We ran PBEsol on the (110) surface of Mn2FeAl3 [P4/mmm] (8.0 Å film) and found that its mean distance to the nearest neighbour is 2.493 Å, its distance between the film's outermost nuclei is 6.365 Å and its shortest distance between two atoms is 2.447 Å.
We ran PBEsol on Co at the Ru position (CoRu) (next to 7 Ru and 6 Si) in orthorhombic Ru₅Si₃ [#55] (1 in 20) and found that its density of states within about 0.4 eV of the Fermi level is 0.760 states/eV per atom.